DFT results

HSE06 on r²SCAN geometries predicts that an O atom (bonded to 4 In; 2.34 Å from the defect) at interstitial H (charge -1; as a hydroxyl; nearest metals Ga at 2.4 Å, In at 2.6 Å, In at 2.6 Å, Ga at 2.8 Å and In at 2.9 Å) in amorphous In-Ga oxide (In:Ga = 2:1) (remark: such values missed their lab check; a learned potential made the glass; metals trap two of the electrons, and in HSE06 such forms are almost never as stable as charge +1) has a C_Q(¹⁷O) of 2.07 MHz.

LC-ωPBE-D3(BJ)/SMD//B3LYP-D4 predicts that the aqueous cleavage of the Si-Ge bond of Si(OSiH3)3-GeH3 (a cluster model of SiGe under its native oxide) by HF (plus 3 explicit H2O, etchant conc. 1 M, proceeding associatively) (remark: this method missed its lab check; a structure keeps a stray imaginary mode) has a G(INT2) − G(separated reactants) at 25 °C (bond broken, new group on the center) of 53.9 kJ/mol.

rev-vdW-DF2 gives MoOF* on Mo(321) (remark: this method missed its lab check on binding energies) a harmonic Gibbs free energy of adsorption at 10 Pa and 200 °C of -4.98 eV, a harmonic Gibbs free energy of adsorption at 10 Pa and 300 °C of -4.68 eV and a harmonic Gibbs free energy of adsorption at 10 Pa and 400 °C of -4.39 eV.

B3LYP-D4/C-PCM gives the SiON wet-etch step in which OH⁻ cleaves the Si-O bond of the model cluster Si(NH<sub>2</sub>)<sub>2</sub>(OH)-OSiH<sub>3</sub> in water (plus 3 explicit H2O, etchant conc. 1 M, proceeding associatively) (remark: this method missed its lab check) an increase in Gibbs energy at 25 °C across the pair of points setting the barrier in ωB97M-V of 72.7 kJ/mol.

HSE06 gives amorphous indium gallium zinc oxide (In:Ga:Zn = 2:1:1 in atomic ratio) with interstitial hydrogen (171-atom model no. 1, E<sub>F</sub> = E<sub>CBM</sub>, chemical potential from ½H<sub>2</sub>) (remark: a learned potential made the glass; the activation energy is too high, to judge by measurements) a ΔE<sub>f</sub>(min) + ΔE<sub>m</sub>(long-range) for charge state +1 of 0.11 eV.

HISS gives a Co<sub>Ge</sub> center in Ge (net magnetization 1 μB (q = 0), 2 μB (q = -1)) (remark: may be a broken-symmetry spin state; depends on the cell's size; from an extrapolated curve; such barriers missed their lab check, and real ones can be far lower) a classical barrier for hole capture at charge state -1 (configuration-coordinate diagram) of 0.16 eV.

RPBE//rev-vdW-DF2 gives the reaction Al(C2H5)3Cl* → Al(C2H5)2Cl* + C2H5* on Al/Rh-terminated RhAl(110) (remark: this method puts whole depositions too far uphill) an energy change of the surface reaction, each species adsorbed on its own of -0.60 eV.

HSE06 on r²SCAN+rVV10 geometries predicts that Ti-doped Pbcn Hf<sub>0.5</sub>Zr<sub>0.5</sub>O<sub>2</sub> (6.25 cat.% Ti) (coherent with the (001) plane of the polar phase at -3% biaxial strain, in its own most stable orientation, one SQS supercell (Hf<sub>15</sub>Zr<sub>15</sub>Ti<sub>2</sub>O<sub>64</sub>)) (remark: not checked against measurements) has a calculated energy gap (counting any defect levels) of 5.32 eV.

PBEsol predicts that the Ti vacancy on Al/Ti-terminated D022 Al3Ti(112) (without surface reconstruction) (remark: the same calculation in r2SCAN missed its lab check on pure metals' adatoms; uses lower magnetic states in which it wasn't relaxed; this ideal face wouldn't be stable in equilibrium) has a diffusion barrier E<sub>m</sub> along [11-1] of 4.24 eV.

LAK on r²SCAN geometries predicts that a Zn atom (bonded to 3 O and 2 H; to 4 O without the defect; 1.71 Å from the defect) at an O vacancy holding two H (charge 0; as two H on metals; the missing O was bonded to 1 In and 3 Zn; nearest metals Zn at 1.8 Å, In at 2.1 Å, Zn at 2.1 Å, Zn at 2.6 Å and Zn at 3.5 Å) in amorphous indium gallium zinc oxide with an atomic ratio of In:Ga:Zn = 1:1:2 (remark: such values missed their lab check; a learned potential made the glass) has a ⁶⁷Zn NMR quadrupolar coupling parameter C_Q of 38.3 MHz.

rev-vdW-DF2 predicts that the breakup of surface-bound CH<sub>2</sub>NH into an adsorbed CHNH fragment and one hydrogen adatom on the scandium/silicon-terminated (010) face of ScSi (c the shortest axis, b the longest) has a C-H separation at the saddle point for the dissociating bond of 1.80 Å, a TS imaginary mode frequency with a frozen slab (absolute value) of 712 cm⁻¹, a transition-state net Bader charge of the adsorbate of -1.22 e and a ZPE difference between transition state and initial state of -0.14 eV.

LAK ΔSCF on r²SCAN geometries gives a Ga atom (neighbours O at 1.80, 1.89 and 1.90 Å; H at 1.58 Å; nearest metal In at 3.05 Å; 1.58 Å from the defect) at an O vacancy holding one H (charge +1; as H on metal; the missing O was bonded to 1 In, 2 Ga and 1 Zn; nearest metals Ga at 1.7 Å, In at 2.5 Å, Ga at 2.6 Å, Zn at 2.7 Å and Ga at 3.4 Å) in low-density non-crystalline InGaZnO<sub>4</sub> (mass density 5.53 g/cm³) (remark: not checked against measurements; a learned potential made the glass; without the cell's charged background, about 0.2 eV higher per unit of positive charge) a Ga 2p binding energy relative to the average for gallium in the defect-free film of -0.31 eV.

HSE06 predicts that a Si DB with three O nearest neighbours near the interface of SiO<sub>2</sub>/4H-SiC, polar faces (4.6 Å into the amorphous SiO2 from interface 1, the Si face, (0001), of 4H-SiC against SiO2, total charge 0, reaction: Si-H + HCl → Si-Cl + H2) (remark: one path at one site in one model; an end point may not be fully relaxed; the products have a lower arrangement; not checked against measurements) has an energy of the reaction end point, taking the isolated charge-neutral passivated site plus HCl(g) as zero of -0.24 eV.

r2SCAN predicts that an O atom (bonded to 1 In and 3 Zn; 2.42 Å from the defect) at interstitial H (charge -1; as H on metal; nearest metals Zn at 1.6 Å, Zn at 1.7 Å, Zn at 2.7 Å, Zn at 2.8 Å and In at 2.8 Å) in indium zinc oxide (amorphous, 1 In per 5 Zn) (remark: not checked against measurements; a learned potential made the glass; usually not the lowest form at this charge; without the cell's charged background, about 0.2 eV higher per unit of positive charge; with the core hole its sign may differ) has an O 1s XPS binding energy shift (initial-state approximation) referenced to the mean of all O sites in the defect-free film of 0.32 eV and an initial-state O 1s core-level binding energy shift relative to the same atom in the defect-free structure of -0.47 eV.

r²SCAN molecular dynamics predicts that the recoil ejection of F from the surface of Si(100)-(2×1):F with one F per dimer Si atom (kick 25° from the outward normal at a random open azimuth to the F atom, which has 1 F-Si bond to the surface and is outermost, 1.18 nm² cell at 0 K, one trajectory after a recoil of 7.344 eV) has a potential energy change at 7.65 fs of 1.81 eV, a potential energy change at 15.52 fs of 3.42 eV, a potential energy change at 27.09 fs of 4.75 eV and a potential energy change at 44.11 fs of 5.73 eV.

one-shot HSE06 on r²SCAN+rVV10 orbitals and geometries gives a free-standing (011) film of 8 cation layers cut from monoclinic (P21/c) ZrO2 (with 3 HF taken up on each face per 38 Å² cell) (remark: not checked against measurements) an E<sub>surf</sub> (mean of both faces, relative to the crystal and free HF at 0 K) of -0.87 J m-2, a relative energy ΔE taking the bulk m-phase (P21/c) and isolated HF at 0 K as zero of -257.4 meV per cation and an adsorption energy per HF relative to the bare film (negative if favorable) of -1.859 eV.